Simulation summary

## AgSb2Au (space group Cmmm)
PBEsol results
remark: doubtful: it includes the strain energy of another functional's geometry
enthalpy of formation: 0.20 eV/atom

## Cd2SeTe (space group P3m1), +1.6% biaxial strain in the (0001) plane, other dimensions held
bond-order (force field) results
elastic strain energy: 5.107 meV atom⁻¹
mean in-plane stress (negative in compression): 1.583 GPa

## CNTi4 (space group I-4m2), (001) in-plane biaxial strain of -0.5%
GFN1-xTB (tight binding) results
mean atomic volume: 12.4 A^3/atom

## TiSi (titanium monosilicide) (space group Cmmm), uniaxial strain ε = -0.8% along [001]
PET-MAD-S 1.6 (machine-learned potential) results
elastic strain energy: 0.559 meV atom⁻¹
σ_uniaxial (tensile > 0): -1.627 GPa

## GeO4Ti (space group Cmmm), (001) in-plane biaxial strain of -0.8%
PBE results
cell parameter a: 6.426 Å
unit-cell edge length b: 6.453 Å
c-axis length: 2.934 Å
mass density: 5.036 g/cm^3
average nearest-neighbor distance: 1.927 Å
shortest Ti nearest-neighbour distance: 1.946 Å

## Al4MgO8Zn (space group Cm), (001) in-plane biaxial strain of +1.5%
r2SCAN results
mean atomic volume: 9.9 A^3/atom

## GeHfO8W2 (space group P4/mmm)
PBE results
remark: doubtful: it includes the strain energy of another functional's geometry
enthalpy of formation: -1.97 eV/atom

## AlFeO3 (space group R32)
r2SCAN results
remark: doubtful
harmonic average of the effective mass of holes over crystal directions: 3.571 m_0